First-principles data

| crystal | case | theory | remark | result |
|---|---|---|---|---|
| amorphous ZrO₂ film on amorphous Al₂O₃ | Al atom (bonded to 5 O at 1.83 to 2.03 Å; 1.8 Å from the defect's centre; 1.7 Å into the amorphous Al2O3 from the interface) at an O vacancy (charge +2; 0.1 Å into the amorphous Al2O3 from the interface) in a stack | HSE06 ΔSCF | atoms' shifts narrowly missed their lab check; one small model of the interface; includes a wider rearrangement of the stack; atoms move off their sites; the defect has rebonded away from its first site; the frozen core made Al's shifts 12% off in test molecules | Al 2p chemical shift relative to the same atom in the absence of the defect 0.69 eV |
| Al2O3 on GaN(0001) | Al atom (bonded to 4 O at 1.76 to 1.81 Å; 2.3 Å from the defect's centre; 4.7 Å into the amorphous Al2O3 from the interface at the Ga face (0001) of GaN) at interstitial H (charge +1; 2.6 Å into the amorphous Al2O3 from the interface at the Ga face (0001) of GaN) in a stack | HSE06 ΔSCF | atoms' shifts narrowly missed their lab check; one small model of the interface; the glass has partly ordered; the frozen core made Al's shifts 12% off in test molecules | Al 2p chemical shift relative to the same atom in the absence of the defect 0.94 eV |
| Al₂O₃ on In₀.₅Ga₀.₅As(001) with cation termination | Al atom (bonded to 3 O at 1.70 to 1.80 Å and 1 In at 2.79 Å; 1.9 Å from the defect's centre; 2.6 Å into the amorphous Al2O3 from the interface) at an O vacancy (charge 0; 0.8 Å into the amorphous Al2O3 from the interface) in a stack | HSE06 ΔSCF | atoms' shifts narrowly missed their lab check; one small model of the interface; the alloy is an ordered stand-in; atoms move off their sites; the frozen core made Al's shifts 12% off in test molecules | Al 2p core-level shift with respect to the mean binding energy in the interior of a-Al₂O₃ without the defect -0.81 eV |
| amorphous Al₂O₃/monolayer MoS₂ stack | Al atom (bonded to 4 O at 1.71 to 1.86 Å; 1.7 Å from the defect's centre; 1.9 Å into the amorphous Al2O3 from the interface) at an O dangling bond (backed by two Al) (charge -1; 1.6 Å into the amorphous Al2O3 from the interface) in a stack | HSE06 ΔSCF on HSE06+D3(BJ) geometries | atoms' shifts narrowly missed their lab check; one small model of the interface; the frozen core made Al's shifts 12% off in test molecules | Al 2p chemical shift relative to the same atom in the absence of the defect -1.47 eV |
| amorphous Al2O3 on β-Ga2O3(-201) | Al atom (bonded to 3 O at 1.75 to 1.77 Å and 1 H at 1.75 Å; bonded to the added H; 0.5 Å into the amorphous Al2O3 from the interface) at an O vacancy with added H (charge +1; 0.9 Å into the amorphous Al2O3 from the interface) in a stack | r2SCAN ΔSCF on HSE06 geometries | atoms' shifts narrowly missed their lab check; one small model of the interface; the glass has partly ordered; the frozen core made Al's shifts 12% off in test molecules | Al 2p chemical shift relative to the same atom in the absence of the defect 0.65 eV |
| beta-Ga₂O₃ | lithium replacing gallium paired with aluminum replacing gallium, charge -2, on the Ga site with 6 O at 1.94 to 2.07 Å, atom: Al with 6 O at 1.80 to 2.09 Å, part of the defect | HSE06 ΔSCF on r2SCAN geometries | such values missed their lab check, which had only other elements | Al 2p XPS chemical shift vs. Al on the Ga site (q = 0) -1.06 eV |
| heterostructure of Al₂O₃ on 4H-SiC with (0001) substrate orientation | Al atom (bonded to 2 O at 1.77 to 1.94 Å, 1 C at 1.98 Å and 1 Al at 2.62 Å; 1.5 Å from the defect's centre; 1.2 Å into the amorphous Al2O3 from the interface at the C face (000-1) of 4H-SiC) at an O vacancy (charge 0; 1.8 Å into the amorphous Al2O3 from the interface at the C face (000-1) of 4H-SiC) in a stack | HSE06 ΔSCF | atoms' shifts narrowly missed their lab check; one small model of the interface; the frozen core made Al's shifts 12% off in test molecules | Al 2p core-level shift with respect to the mean binding energy in the interior of a-Al₂O₃ without the defect -1.36 eV |
| a-Al₂O₃ between two TiN(001) contacts (5.2 extra O/nm²) | added Al atom (bonded to 6 O at 1.89 to 2.11 Å; 2.1 Å into the amorphous Al2O3 from the electrode's outer plane) at Al on N's site (2.1 Å into the amorphous Al2O3 from the electrode's outer plane) in a stack | PBEsol ΔSCF on r2SCAN geometries | atoms' shifts narrowly missed their lab check; one small model of the interface; the stack has a lower, rebuilt form; includes a wider rearrangement of the stack; atoms move off their sites; the shift's zero is unsure by a few tenths of an eV; the frozen core made Al's shifts 12% off in test molecules | Al 2p core-level shift relative to the mean binding energy 3 to 5.5 Å from the metal in defect-free amorphous Al₂O₃ 0.96 eV; Al 2p initial-state BE shift relative to the average for atoms between 3 and 5.5 Å from the metal in pristine amorphous Al₂O₃ 1.29 eV; final-state contribution to the Al 2p core-level shift relative to the average line 3 to 5.5 Å from the metal in defect-free amorphous Al₂O₃ -0.33 eV |
| amorphous Al2O3 on amorphous SiO2 | Al atom (bonded to 4 O at 1.71 to 1.83 Å; 3.0 Å from the defect's centre; 5.4 Å into the amorphous Al2O3 from the interface) at an O vacancy (charge 0; 5.2 Å into the amorphous Al2O3 from the interface) in a stack | HSE06 ΔSCF | atoms' shifts narrowly missed their lab check; one small model of the interface; the frozen core made Al's shifts 12% off in test molecules | Al 2p chemical shift relative to the same atom in the absence of the defect -0.21 eV |
| amorphous Al₂O₃ film on amorphous InGa₃Zn₂O₈ | Al atom (bonded to 4 O at 1.77 to 2.01 Å and 1 N at 2.01 Å; bonded to the added N; 0.1 Å into the amorphous InGa3Zn2O8 from the interface) at N on O's site with added H (charge 0; 1.0 Å into the amorphous InGa3Zn2O8 from the interface) in a stack | PBEsol ΔSCF on HSE06 geometries | atoms' shifts narrowly missed their lab check; one small model of the interface; the frozen core made Al's shifts 12% off in test molecules | Al 2p chemical shift relative to the same atom in the absence of the defect -0.09 eV; Al 2p core-level shift in the initial-state approximation, with respect to the same atom in the absence of the defect -0.01 eV; final-state (screening) contribution to the Al 2p binding energy shift relative to the same atom in the defect-free structure -0.08 eV |
| h-BN | antisite boron on the nitrogen sublattice paired with aluminum replacing boron, at the measured lattice, charge +2, atom: Al with 3 N at 2.00 to 2.24 Å and 4 B at 2.11 to 2.53 Å, part of the defect | HSE06 ΔSCF on r2SCAN geometries | such values missed their lab check, which had only other elements | Al 2p XPS chemical shift vs. Al on the B site (q = 0) 3.35 eV |
| Al₂O₃/Al₀.₂₅Ga₀.₇₅N(0001) interface | Al atom (bonded to 1 H at 1.78 Å, 3 O at 1.83 to 2.17 Å and 1 N at 1.91 Å; 1.9 Å from the defect's centre; 1.1 Å into the amorphous Al2O3 from the interface at the N face (000-1) of Al0.25Ga0.75N) at an O vacancy (charge 0; 1.7 Å into the amorphous Al2O3 from the interface at the N face (000-1) of Al0.25Ga0.75N) in a stack | HSE06 ΔSCF | atoms' shifts narrowly missed their lab check; one small model of the interface; the glass has partly ordered; atoms move off their sites; a bond of the stack has broken; the frozen core made Al's shifts 12% off in test molecules | Al 2p chemical shift relative to the same atom in the absence of the defect 0.39 eV |
| rhombohedral LaAlO₃ | hydrogen interstitial defect paired with calcium replacing lanthanum, charge 0, atom: Al with 6 O at 1.82 to 2.05 Å, 2.0 Å from the defect | HSE06 ΔSCF on r2SCAN geometries | such values missed their lab check, which had only other elements | Al 2p core-level shift relative to the perfect crystal 0.23 eV |
| sapphire (Al₂O₃) | gallium replacing aluminum paired with chlorine replacing oxygen, charge +1, atom: Al with 5 O at 1.77 to 2.04 Å and 1 Cl at 2.25 Å, 2.3 Å from the defect | HSE06 ΔSCF on r2SCAN geometries | such values missed their lab check, which had only other elements | Al 2p core-level shift relative to the perfect crystal 0.60 eV |
| A-type La₂O₃ | oxygen monovacancy paired with aluminum replacing lanthanum, charge 0, on the O site with 4 La at 2.37 to 2.45 Å, atom: Al with 3 O at 1.84 to 1.86 Å, part of the defect | HSE06 ΔSCF on r2SCAN geometries | such values missed their lab check, which had only other elements | Al 2p XPS chemical shift vs. Al on the La site (q = 0) -0.85 eV |
| amorphous Al₂O₃ film on amorphous In₃GaZn₂O₈ | Al atom (bonded to 4 O at 1.74 to 1.84 Å; 2.1 Å from the defect's centre; 5.0 Å into the amorphous Al2O3 from the interface) at an O vacancy (charge 0; 5.2 Å into the amorphous Al2O3 from the interface) in a stack | HSE06 ΔSCF | atoms' shifts narrowly missed their lab check; one small model of the interface; the frozen core made Al's shifts 12% off in test molecules | Al 2p core-level shift with respect to the mean binding energy in the interior of a-Al₂O₃ without the defect -0.39 eV |